formula  symmetry  system  method  result
SiAsS  P-1, no. 2  -  revTPSS  hole conductivity effective mass (directional harmonic mean) 1.219 mₑ
Ca-Zn-In compound Ca4Zn3In  I4/mmm, no. 139  neutral Zn-site vacancy (site 2 of 2), 32-atom cell  r2SCAN  electronic DOS in a window of about ±0.4 eV centered on the Fermi energy 0.640 states/eV per atom
tantalum niobium silicide (TaNb2Si2)  P4/mbm, no. 127  (100) facet, 6.7 Å film  PBEsol  electronic DOS in a window of about ±0.2 eV centered on the Fermi energy 0.991 states/eV per atom
manganese gallium germanide (Mn8Ga3Ge)  Amm2, no. 38  -  HISS  electronic DOS in a window of about ±0.4 eV centered on the Fermi energy 0.196 states/eV per atom; degree of spin polarisation around E_F 13.41 %; maximum site-projected spin moment 4.296 μ_B